Calculated properties

PBEsol run on Cu₇MgGe₈O₂₄ [#10] finished: formation energy from the elements = -1.3 eV/atom
optB86b-vdW run on Sr2As [R-3m] finished: cell volume per atom = 43 Å³ per atom
HSE06 run on Zn₂MnS₃ [#44] finished: computed Eg (direct) = 3.43 eV
derived from displacements and Berry phases for the dielectric response (r2SCAN+U) run on Fe₂TaO₅ [#2] finished: mean infrared-active phonon frequency = 78 cm-1
vdW-DF-cx run on Y₃Te₄ [#166] finished: computed bandgap = 0.0 eV
an independent-particle absorption spectrum (r2SCAN+rVV10, shifted to HSE06's gap) run on Li₂Sr₄Ca₇Si₄S₁₄ [#164] finished: computed absorption onset relative to the band gap = 0.02 eV, birefringence Δn at 589 nm = 0.051, optical constant n at 589 nm = 2.41
Boltzmann equation in r2SCAN run on Pb2O3 [Pnma], temperature: 300 finished: average lattice thermal conductivity at room temperature from the Boltzmann transport equation with r2SCAN = 1.91 W/m·K, minimum over directions of the r2SCAN lattice thermal conductivity (LTC) at room temperature = 1.30 W/m·K, lattice thermal conductivity anisotropy κ_max/κ_min at room temperature (r2SCAN) = 2.4, mean phonon Γ/ω (r2SCAN, 300 K) = 5.3 %, wave-like tunneling fraction of the lattice thermal conductivity at room temperature from the Boltzmann transport equation with r2SCAN = 13.98 %
r2SCAN+rVV10 run on beryllium nitride (Be₃N₂) [#194] finished: density = 2.71 g/cc, E_hull (compound itself excluded from the hull) = 31 meV atom⁻¹, cohesive energy of the solid = 5.48 eV/atom; vs measured: density = 2.71 g/cm³ (β, hexagonal, theoretical density)